{"compound": "monoclinic HfO2", "space_group": "P21/c", "system": "Sr on Hf's site next to Ta on Hf's site, charge -2, spin 1/2, about C1 symmetry, nucleus: Hf with 7 O at 2.07 to 2.26 Å, 3.41 Å from the atom with the most spin", "method": "PBEsol on HSE06 geometries", "remark": "hardly checked against measurements for such a metal; the isotropic part lacks core polarization", "¹⁷⁷Hf Fermi contact hyperfine interaction [MHz]": 12.5, "¹⁷⁷Hf anisotropic hyperfine parameter b (A∥ = a + 2b) [MHz]": 0.51}